gaseous SiMe2(NH2)2, name: diaminodimethylsilane | binary-encounter-Bethe (BEB) theory on G0W0 levels//ωB97X-D3(BJ) (remark: not checked against measurements) | k_ion (Maxwellian electrons, kBT = 2 eV): 3.9e-16 m³/s | k_ion (Maxwellian electrons, kBT = 3 eV): 3.1e-15 m³/s | k_ion (Maxwellian electrons, kBT = 5 eV): 2.1e-14 m³/s | k_ion (Maxwellian electrons, kBT = 10 eV): 1.1e-13 m³/s
product complex of the gas-phase protolysis Mo((CH3)3CN)2(N(CH3)2)2 + H2O2 → Mo((CH3)3CN)2(N(CH3)2)(OOH) + HN(CH3)2, total electron spin 0 | ωB97X-D3(BJ) | r_H–N (bond formed during the reaction): 1.02 Å | bond order (Mayer) of the H–N bond formed on going from reactants to products: 0.93